Calculated properties

TiNH (F$\bar{4}$3m) by HSE06 => lattice constant a 4.636 Å, ρ 4.191 g/cm^3, average nearest-neighbor distance 2.008 Å, shortest Ti–X distance (X in the first shell) 2.008 Å, longest center-to-vertex distance in the Ti coordination polyhedron 2.008 Å
Ta5Cr (C2/m) by r²SCAN => lattice constant a 10.29 Å, lattice parameter b 3.198 Å, c-axis lattice parameter 6.528 Å, ρ 15.57 g/cm^3, average nearest-neighbor distance 2.726 Å, β (conventional cell) 108.2 degrees
LiRhSe$_{2}$ (P$\bar{3}$m1) by r²SCAN => lattice constant a 3.754 Å, c-axis lattice parameter 5.891 Å, ρ 6.184 g/cm^3, average nearest-neighbor distance 2.571 Å
niobium(IV) sulfide (NbS$_{2}$) (R$\bar{3}$m), -0.5% biaxial strain in the (0001) plane by r2SCAN+D3(BJ) => lattice constant a 3.353 Å, c-axis lattice parameter 18.14 Å, ρ 4.429 g/cm^3, average nearest-neighbor distance 2.470 Å, shortest Nb–X distance (X in the first shell) 2.470 Å, longest center-to-vertex distance in the Nb coordination polyhedron 2.470 Å [experiment: unstrained NbS2 (rhombohedral, R3m): density 4.4 g/cm³ (298 K)]
BeMg$_{3}$Te$_{4}$ (Cm) by r²SCAN => lattice constant a 14.72 Å, lattice parameter b 4.389 Å, c-axis lattice parameter 7.722 Å, ρ 3.997 g/cm^3, average nearest-neighbor distance 2.627 Å, β (conventional cell) 99.41 degrees
PbCd$_{3}$Se$_{2}$S$_{2}$ (C2) by PBEsol => lattice constant a 13.37 Å, lattice parameter b 5.865 Å, c-axis lattice parameter 6.227 Å, ρ 5.645 g/cm^3, average nearest-neighbor distance 2.590 Å, β (conventional cell) 112.5 degrees
tungstyl chloride (WO$_{2}$Cl$_{2}$) (Pmc2$_{1}$), -1% biaxial strain in the (100) plane by r2SCAN+rVV10 => lattice constant a 7.999 Å, lattice parameter b 3.826 Å, c-axis lattice parameter 7.548 Å, ρ 4.122 g/cm^3, average nearest-neighbor distance 1.976 Å, shortest W–X distance (X in the first shell) 1.754 Å [experiment: unstrained WO2Cl2 (phase not stated): density 4.67 g/cm³]
Sr$_{2}$AuSb (Fm$\bar{3}$m) by r²SCAN => lattice constant a 7.890 Å, ρ 6.680 g/cm^3, average nearest-neighbor distance 3.416 Å
SrMoF6 (P312), -0.8% biaxial strain in the (11-20) plane by HSE06 => lattice constant a 5.454 Å, c-axis lattice parameter 5.287 Å, ρ 3.591 g/cm^3, average nearest-neighbor distance 2.013 Å, shortest Sr–X distance (X in the first shell) 2.435 Å, longest center-to-vertex distance in the Sr coordination polyhedron 2.437 Å
ordered Mg$_{0.4}$Cd$_{0.2}$Zn$_{0.4}$Te (I$\bar{4}$m2) by r²SCAN => lattice constant a 4.474 Å, c-axis lattice parameter 31.91 Å, ρ 4.836 g/cm^3, average nearest-neighbor distance 2.722 Å
PtPdNi$_{2}$Si$_{2}$ (P4mm) by r²SCAN => lattice constant a 3.543 Å, c-axis lattice parameter 6.020 Å, ρ 10.44 g/cm^3, average nearest-neighbor distance 2.319 Å
wurtzite magnesium selenide (P6$_{3}$mc), -0.75% biaxial strain in the (11-20) plane by r²SCAN => lattice constant a 4.207 Å, c-axis lattice parameter 6.762 Å, ρ 3.284 g/cm^3, average nearest-neighbor distance 2.566 Å, shortest Mg–X distance (X in the first shell) 2.566 Å, longest center-to-vertex distance in the Mg coordination polyhedron 2.573 Å [experiment: unstrained MgSe (hexagonal, P63mc): a = 4.145, c = 6.723 Å; unstrained MgSe (rock salt, Fm-3m): density 4.2 g/cm³]